First-principles data

transition-state theory on HSE06-D3(BJ)//r2SCAN+rVV10 run on amorphous HfO2 with 6.7 OH per nm², carrying the product of MoOCl4 → MoOCl3* + Cl*, reaction MoOCl3* + H2 → MoHOCl2* + HCl, 1.19 nm² cell, gas at 10 Pa (remark: not checked against measurements; a lower path may exist; one patch of a glass that a learned potential made; other bonds change too; the precursor's own reaction is doubtful; the reference surface relaxed to a lower form) finished: log10 of the reverse rate constant in s⁻¹ (250 °C) = 5.9
harmonic transition-state theory on r2SCAN+rVV10//rev-vdW-DF2 run on reaction Rh(Me-amd)* + H* → Rh* + HMe-amd* on Si-terminated MnP-type RhSi(011) (axes b < a < c), HMe-amd: N,N'-dimethylacetamidine, Me-amd: N,N'-dimethylacetamidinate (remark: the same calculation in rev-vdW-DF2 missed its lab check on barriers; the saddle is only one stage's, and another may be higher; DFT didn't follow the whole path) finished: log10 of the forward rate constant in s⁻¹ (200 °C, per site at unit coverages) = 3.8, log10 of the forward rate constant in s⁻¹ (300 °C, per site at unit coverages) = 5.4, log10 of the forward rate constant in s⁻¹ (400 °C, per site at unit coverages) = 6.5, log10 of the backward rate constant in s⁻¹ (300 °C, per site at unit coverages) = 10.2